First-principles data

formula	space group	method	result
CeZr2O6	Pca21	PBEsol	least principal strain coefficient in a field along the polar axis -2.3 pC/N; largest coupling of a shear thickness vibration 1.5 %; largest transverse coefficient e31,f of a clamped film 1.30 C/m²; largest harvesting figure e31,f²/ε 6.1 GPa
N₄NaTi₃	Cmmm, No. 65	r2SCAN	shear modulus 184.5 GPa; Young's modulus 439 GPa